formula & space group & case & theory & result & measured \\
\hline
CdAg$_{2}$GeS$_{4}$ & Pc & - & HSE & theoretical least direct gap 2.04 eV; theoretical band gap with spin-orbit coupling 2.03 eV & CdAg2GeS4 (orthorhombic, Pna2_1, Pna21): band gap = 2.32 eV \\
SrPd2In5 & Immm & (100) surface & r²SCAN & surface energy 0.80 J/m2 & - \\
MnAl15Sn8O32 & P1 & - & r²SCAN & shear modulus 33 GPa; Young's modulus 85 GPa & - \\
SrNi7C32O32 & R3 & - & r2SCAN+rVV10 & density 1.95 g/cm³; energy above competing phases 496 meV/atom; cohesive energy 5.81 eV/atom & - \\